Within r2SCAN, strontium tin titanium oxide (SrSn3Ti4O12) (Amm2) (-1.5% uniaxial strain along [010]) (remark: doubtful) is found to have a CBM effective mass of 1.34 m_e.